{"compound": "TiPt2Se4Te2", "space_group": "P-3m1", "system": "+1% uniaxial strain along [11-20]", "method": "rVV10", "volume per atom [Å³ per atom]": 24.0}
{"compound": "Ca3CdO4", "space_group": "Pmmm", "method": "LDA", "enthalpy of formation [eV per atom]": -3.06}
{"compound": "Ba2Cl5", "space_group": "Ibam", "method": "SOGGA", "volume per atom [Å³ per atom]": 26.5}
{"compound": "YInGe2O7", "space_group": "C2", "system": "(001) biaxial strain, ε = -2%", "method": "HSE", "calculated direct band gap [eV]": 4.906}
{"compound": "Si5Ge3Sn2", "space_group": "R3m", "system": "P = 4 GPa", "method": "r²SCAN", "a-axis lattice constant [Å]": 3.985, "lattice constant c [Å]": 49.04, "mass density [g/cm3]": 4.400, "average distance from each atom to its closest neighbor [Å]": 2.398, "shortest bond length from Ge to its first coordination sphere [Å]": 2.363, "d_max from Ge to its first coordination shell [Å]": 2.600}
{"compound": "CsRbLiInH6", "space_group": "P3m1", "system": "(0001) biaxial strain, ε = +1.6%", "method": "HISS+SOC", "calculated direct band gap [eV]": 3.005}
{"compound": "Cs2ZnO2", "space_group": "I4/mmm", "method": "PET-OMat-S (machine-learned potential)", "remark": "without LO-TO splitting", "top zone-centre optical mode [cm⁻¹]": 724}
{"compound": "PbSi5", "space_group": "C2/m", "method": "r²SCAN", "lowest zone-centre optic mode frequency (negative when imaginary) [cm⁻¹]": 41.80}
{"compound": "In4SbPBi2", "space_group": "I-4", "method": "HSE", "enthalpy of mixing ΔH_mix from the I-42d end members In2SbBi and In2PBi [meV per atom]": 7.475}
{"compound": "SnPb5SiC", "space_group": "I-4", "method": "HSE", "enthalpy of formation [eV per atom]": 0.68}
{"compound": "rhombohedral BFO", "system": "(10-10) biaxial strain, ε = +1%", "method": "r²SCAN", "calculated band-gap energy [eV]": 1.95}
{"compound": "RuTiAl", "space_group": "I4mm", "method": "r2SCAN-L", "mean density of states in a window of roughly ±0.4 eV centred on E_F [states/eV per atom]": 0.643, "spin polarisation near the Fermi level [%]": 13.75, "maximum atom-resolved spin moment [μ_B]": 0.566, "enthalpy of mixing ΔH_mix from the I4/mmm end members RuAl2 and RuTi2 [meV per atom]": -45.55}
{"compound": "LaAl2In3Te6", "space_group": "Cm", "method": "GGA-PBEsol", "K_0 [GPa]": 37}
{"compound": "MgZr2Pd3", "space_group": "P4/mmm", "method": "GGA-PBEsol", "mass density [g/cm3]": 8.398, "average distance from each atom to its closest neighbor [Å]": 2.810, "a-axis lattice constant [Å]": 3.232, "lattice constant c [Å]": 9.959, "mean Zr-site bond distance (CN = 14) [Å]": 3.030}
{"compound": "zirconium dialuminide", "space_group": "P6/mmm", "method": "rMS-RPBEl", "mean density of states in a window of roughly ±0.2 eV centred on E_F [states/eV per atom]": 0.403}
{"compound": "reidite (ZrSiO4)", "space_group": "I41/a", "system": "+1.6% biaxial strain in the (001) plane", "method": "HSE", "strain perpendicular to the (001) plane [%]": -1.431}